Computed values

When Na_W in 2H-tungsten diselenide (Δμi = 0 for all elements, relative to the elemental phases) is calculated with rev-vdW-DF2 with HSE06 band edges (remark: not checked against measurements), the ΔHf (EF = E_VBM + Eg/2) is 3.66 eV and the equilibrium charge state for a mid-gap Fermi level is -1 e.

We ran rev-vdW-DF2 with HSE06 band edges on Fe_Ga in wurtzite gallium nitride (Δμi = 0 for all elements, relative to the elemental phases) (remark: not checked against measurements) and found that its ΔHf (EF = E_VBM + Eg/2) is 2.02 eV and its equilibrium charge state for a mid-gap Fermi level is 0.00 e.

When Nᵢ in orthorhombic GeAsSe in Pnna (Δμi = 0 for all elements, relative to the elemental phases) is calculated with r2SCAN+rVV10 with HSE06 band edges (remark: a lower state may be missing; not checked against measurements), the ΔHf (EF = E_VBM + Eg/2) is 1.75 eV and the equilibrium charge state for a mid-gap Fermi level is 0.00 e.

We ran rev-vdW-DF2 with HSE06 band edges on P on Hf's site in HfZrO4 in Cmmm (with the pure elements as reservoirs) (remark: not checked against measurements) and found that its ΔHf (EF = E_VBM + Eg/2) is 6.64 eV and its equilibrium charge state for a mid-gap Fermi level is 1 e.